Q: What does r2SCAN molecular dynamics give for a recoiling Al atom in AlN (space group P63mc) (wurtzite, coordinated by 4 N, 192-atom supercell at 0 K, recoil direction about 3° from [000-1] and 69° from the direction to a bonded neighbor, impact parameter 0.2 Å with the N atom 3.1 Å ahead, single trajectory at a recoil energy of 106 eV)?
A: The final number of aluminum vacancies (V_Al) is 1, the final number of nitrogen vacancies (V_N) is 0.00, the number of surviving interstitials, off-site atoms and antisites is 2, the number of same-species replacements is 1 and the final displacement of the primary knock-on atom is 4.8 Å.